Simulation summary

Compound	Symmetry	Method	Calculated smallest direct gap [eV]	Calculated E_g^SOC [eV]
NiSnOS	P-1	HSE	1.94	1.53
C11H18O3S2	#5	HSE	4.20	4.20